DFT results

r2SCAN run on Y3Ag4SnS8 (space group No. 166) finished: reflectance dip wavelength = 550 nm, dip reflectivity R_dip = 22 %
r2SCAN run on Mg2Ru2SnGe (space group No. 99) finished: reflectance dip wavelength = 440 nm, dip reflectivity R_dip = 39 %
r2SCAN run on Mg2PtAg (space group No. 47) finished: reflectance dip wavelength = 480 nm, dip reflectivity R_dip = 64 %
r2SCAN run on YPtIn5 (space group P4/mmm) finished: reflectance dip wavelength = 440 nm, dip reflectivity R_dip = 58 %
r2SCAN run on La3MgAg2 (space group No. 123) finished: reflectance dip wavelength = 570 nm, dip reflectivity R_dip = 52 %
r2SCAN run on Sc4Rh3 (space group No. 166) finished: reflectance dip wavelength = 390 nm, dip reflectivity R_dip = 35 %
r2SCAN run on AcAmN2 (space group No. 166) finished: reflectance dip wavelength = 660 nm, dip reflectivity R_dip = 27 %
r2SCAN run on RhPdCuGe (space group No. 216) finished: reflectance dip wavelength = 650 nm, dip reflectivity R_dip = 50 %
r2SCAN run on Mg4InSn3 (space group No. 47) finished: reflectance dip wavelength = 720 nm, dip reflectivity R_dip = 62 %
r2SCAN run on Sc5MoRu6 (space group No. 71) finished: reflectance dip wavelength = 410 nm, dip reflectivity R_dip = 51 %
r2SCAN run on SrYIn (space group No. 129) finished: reflectance dip wavelength = 610 nm, dip reflectivity R_dip = 40 %
r2SCAN run on Y4ScRh5 (space group No. 123) finished: reflectance dip wavelength = 460 nm, dip reflectivity R_dip = 30 %
r2SCAN run on MgMn2RuC (space group P4/mmm) finished: reflectance dip wavelength = 480 nm, dip reflectivity R_dip = 45 %
r2SCAN run on CaMg2Pd2Sn2 (space group No. 166) finished: reflectance dip wavelength = 480 nm, dip reflectivity R_dip = 25 %
r2SCAN run on TaNb6Ge (space group No. 166) finished: reflectance dip wavelength = 440 nm, dip reflectivity R_dip = 49 %
r2SCAN run on Sr2GeN2 (space group No. 64) finished: reflectance dip wavelength = 700 nm, dip reflectivity R_dip = 18 %